First-principles data

Calculations on XeF2 on the bare TiN(100) surface (coverage 0.86 per nm², reacted: split into Xe (on Ti) and 2 × F (on Ti), 2 Xe-F bonds opened) with rev-vdW-DF2 yield a d_min(F_ads-Ti_surf) of 1.83 angstrom.
Calculations on the gas-phase reaction Rh(CH2CHCHCH2)Cp → RhCp + CH2CHCHCH2 with rev-vdW-DF2//PBE0-D3(BJ) (remark: not checked against measurements) yield a 298 K enthalpy of reaction of 348.2 kJ mol⁻¹.
Calculations on HfCl4 adsorbed on a full inhibitor layer of 3-hexyne (bound by hexyne → C6H9* + ½ H2; 3.0 per nm²), less one molecule per cell, on bare (111) face of platinum (lateral cell area: 1.67 nm²) with rev-vdW-DF2//r2SCAN+rVV10 (remark: not checked against measurements) yield a ΔE_ads for the molecularly adsorbed state (negative = stable) of -1.09 eV.
With transition-state theory with Eckart tunneling on CCSD(T)//ωB97X-D3(BJ), we obtain for the metathesis reaction GaF3 + SiH2Cl2 → GaClF2 + SiH2ClF in the gas phase (remark: not checked against measurements; overstated, as the saddle lies below the reactants; its basis overbinds saddles with such heavy atoms, so the barrier is probably too low) a log₁₀ of the second-order rate constant (cm³ molecule⁻¹ s⁻¹) in the infinite-pressure limit at 100 °C of -10.7, a log₁₀ of the second-order rate constant (cm³ molecule⁻¹ s⁻¹) in the infinite-pressure limit at 200 °C of -11.4, a log₁₀ of the second-order rate constant (cm³ molecule⁻¹ s⁻¹) in the infinite-pressure limit at 300 °C of -11.9 and a log₁₀ of the second-order rate constant (cm³ molecule⁻¹ s⁻¹) in the infinite-pressure limit at 400 °C of -12.2.
Calculations on substitutional F on the O site in amorphous In-Zn-O (In:Zn = 1:2) (EF at the CBM, chemical potentials referenced to ½F2 and ½O2) with DFT-r2SCAN (remark: a learned potential made the glass; not checked against measurements; the sites that gave a value needn't be typical; some sites trap no further electrons; some of its traps are shallow in r2SCAN, and may ionise in a larger cell) yield a σ(E_f) over sites, q = -1 of 0.55 eV.
With PBEsol + Landauer transport, we obtain for carbon as an impurity at the asymmetrical 86° (8 -9 1 5)//(4 -3 -1 -15) boundary in h.c.p. ruthenium (lowest-energy configuration from the search, coverage 7.72 nm⁻²) (remark: the same calculation in r2SCAN missed its lab check on pure metals' clean boundaries; the solute changed the boundary's structure; a lower structure may exist) an increase in resistance-area product over the clean boundary of 0.042 fΩ m², a specific resistance (resistance × area) of 0.858 fΩ m², an average probability that an electron coming from the (8 -9 1 5) grain is reflected of 55.5 %, an average probability that an electron coming from the (4 -3 -1 -15) grain is reflected of 61.2 % and a G/A (Landauer) of 0.6799 ×10¹⁵ S/m².
With r2SCAN+rVV10, we obtain for substitutional Pd on the Pt site in freestanding 1T-PtS2 monolayer (remark: such values missed their lab check) a (0/−1) defect level above the top of the valence band of 2.13 eV, a (0/−1) defect level below the bottom of the conduction band of -0.07 eV and a (0/-1) transition level referenced to vacuum of -4.55 eV.
Calculations on the reaction Al(O)H(g) + e⁻ → AlH⁻(g) + O(g) with B2GP-PLYP-D3(BJ)//ωB97X-D3(BJ) (remark: not checked against measurements) yield a 0 K thermochemical threshold energy of 5.15 eV.
Calculations on a Ga atom (bonded to 4 O; 3.34 Å from the defect) at interstitial H (charge -1; as H on metal; nearest metals In at 1.9 Å, In at 2.0 Å, Ga at 3.2 Å, Ga at 3.3 Å and Ga at 3.4 Å) in amorphous InGaZnO4 with LAK on r2SCAN geometries (remark: such values missed their lab check; a learned potential made the glass; usually not the lowest form at this charge; includes a lasting rearrangement of the glass) yield a NQCC C_Q for Ga-71 of 20.3 MHz.
With B3LYP-D4/C-PCM, we obtain for the first transition state in the aqueous cleavage of the Si-N bond of Si(OH)3-NHSiH3 (a cluster model of silicon nitride) by H2O2 (keeping its O-O bond) (3 further explicit waters, etchant at 1 mol/L, associative path; at this point: Si-O forms and H transfer) a distance between the central Si and the leaving N of 1.750 angstrom, an imag. freq. (abs. value) of 350 1/cm, a Si···O distance for the bond being formed of 2.009 angstrom and an angle θ between the incipient bond and the bond to the leaving group (LG) of 81 degrees.
With DFT-PBEsol, we obtain for Al segregated to the coincidence interface between Mo(110) and Si-terminated 3C-SiC(111) (1 solute per 0.84 nm², 6:5 surface unit cell match, twist angle 19.5°, SiC strain 2.3% and 0.2%) (remark: not checked against measurements; an idealized interface, with no sites tried inside the SiC) a lowest segregation energy, referenced to a substitutional site in bulk Mo (negative values favour segregation) of 0.11 eV.
With rev-vdW-DF2, we obtain for the reaction CH3C(O)2CHC(CH3)O* → CH3C(O)2CHC(CH2)O* + H* on Mo(110) a C–H distance in the transition state, breaking bond of 1.43 angstrom, a transition-state imaginary-mode wavenumber with immobile slab atoms, sign dropped of 879 1/cm, a net Bader charge of the adsorbate at the transition state of -2.26 e and a change in forward activation energy on including zero-point energy of -0.12 eV.
Calculations on electron-impact ion-pair formation from gas-phase HfCl4(PH3) giving HfCl3(PH3)⁺ and Cl⁻ with ωB97M-V//ωB97X-D3(BJ) (remark: not checked against measurements) yield a 0 K thermochemical threshold energy of 7.64 eV.
Calculations on electron-impact ion-pair formation from gas-phase CrH2 giving CrH⁺ and H⁻ with r2SCAN-D4//ωB97X-D3(BJ) (remark: not checked against measurements) yield a 0 K thermochemical threshold energy of 9.32 eV.
Calculations on a free-standing 2.32 nm thick (110) film of Ir (iridium) in Fm-3m (conduction along [1-10] at 300 K, 17 atomic planes thick) with PBEsol on rescaled r2SCAN geometries (remark: not checked against measurements) yield a conductance per unit width in the ballistic limit of 46.7 G₀/nm, a specific ballistic conductance Gb/A of 1.57 ×10¹⁵ S/m², a conductance per unit cross section relative to bulk in the ballistic limit of 0.768 and a conductivity relative to bulk at the same constant relaxation time of 0.582.
With DFT-r2SCAN, we obtain for substitutional N on the O site in amorphous In-Zn-O (In:Zn = 1:5) (on the site of a host O formerly bound to Zn (1.96 Å), Zn (1.99 Å), Zn (2.01 Å) and Zn (2.09 Å)) (remark: a learned potential made the glass; not checked against measurements, and a related check on crystals missed; one site in one model) a (+1/−1) defect level above the top of the valence band of 0.67 eV.
With CCSD(T)//ωB97X-D3(BJ), we obtain for e + SiH(NH2)3 → NH2 + SiH(NH2)2+ + 2e (dissociative ionization, gas phase) (remark: not checked against measurements) a 0 K thermochemical threshold energy of 10.59 eV.
With scalar-relativistic Hartree-Fock, we obtain for an isolated pair of neutral Be and Ga atoms (lowest electronic state found, relative to the separate atoms) (remark: not checked against measurements) an interaction energy at a separation of 0.35 Å of 709.4 eV, an interaction energy at a separation of 0.4 Å of 516.3 eV, an interaction energy at a separation of 0.45 Å of 385.1 eV, an interaction energy at a separation of 0.5 Å of 289.5 eV, an interaction energy at a separation of 0.6 Å of 164.8 eV and an interaction energy at a separation of 0.7 Å of 96.88 eV.
With HSE06 + Boltzmann transport with a constant relaxation time, we obtain for LiBi in P4/mmm (r2SCAN structure) (remark: the same calculation in r2SCAN missed its lab check on Hall coefficients for a constant mean free path; a component's sign depends on the scattering that is assumed; so anisotropic that a polycrystal's value can lie far from the mean) an ordinary Hall effect (OHE) coefficient in a weak a-axis magnetic field at 295 K (negative for electrons) of 0.709 ×10⁻¹⁰ m³/C, a normal Hall coefficient at 295 K in a weak magnetic field parallel to c (negative for n-type conduction) of -0.344 ×10⁻¹⁰ m³/C and an ordinary Hall coefficient R0 in the weak-field limit at 295 K, averaged over directions (negative for electron-like carriers) of 0.358 ×10⁻¹⁰ m³/C.
With DFT-HSE06, we obtain for S_N in wurtzite aluminum nitride (lowest formation energy configuration for each q) (remark: not checked against measurements) a (+1/0) defect level above the top of the valence band of 5.28 eV, a d(ET − EV)/dp, +1/0 level of 15 meV/GPa and a shift per unit pressure of the (+1/0) trap depth measured from the conduction band edge, EC − ET of 29 meV/GPa.
Calculations on the gas-phase dissociation MoO2I → MoOI + O with CCSD(T)//ωB97X-D3(BJ) (remark: not checked against measurements; some of this molecule's thresholds have a large triples correction) yield a bond dissociation energy D_0 of 6.35 eV.
Calculations on Ni_i in t-hafnium oxide with r2SCAN with HSE06 band edges (remark: a lower state may be missing; less sure for a partly filled d or f shell; the host's gap may be too narrow) yield a (+2/+1) defect level above the top of the valence band of 3.59 eV, a (+2/+1) defect level below the bottom of the conduction band of 2.77 eV, a (+1/0) defect level above the top of the valence band of 4.67 eV, a (+1/0) defect level below the bottom of the conduction band of 1.69 eV, a (0/−2) defect level above the top of the valence band of 4.89 eV and a (0/−2) defect level below the bottom of the conduction band of 1.48 eV.
With PBEsol ΔSCF on r2SCAN geometries, we obtain for the Sn_Ga–V_N pair in α-gallium nitride (charge +2, atom: N with 3 Ga at 1.96 to 1.97 Å and 1 Sn at 2.10 Å, 2.1 Å from the defect) (remark: such values missed their lab check) a N 1s core-level binding energy shift from the defect-free crystal of 0.78 eV.
Calculations on the nitrogen–krypton neutral-atom pair in isolation (lowest-energy state found, ratio of the interatomic potential to the unscreened nuclear repulsion) with scalar-relativistic r2SCAN (remark: not checked against measurements) yield a ratio of the interatomic potential to the unscreened nuclear Coulomb repulsion at 0.4 Å of 0.113, a ratio of the interatomic potential to the unscreened nuclear Coulomb repulsion at 0.45 Å of 0.0921, a ratio of the interatomic potential to the unscreened nuclear Coulomb repulsion at 0.5 Å of 0.0759, a ratio of the interatomic potential to the unscreened nuclear Coulomb repulsion at 0.6 Å of 0.0536, a ratio of the interatomic potential to the unscreened nuclear Coulomb repulsion at 0.7 Å of 0.0386 and a ratio of the interatomic potential to the unscreened nuclear Coulomb repulsion at 0.8 Å of 0.0271.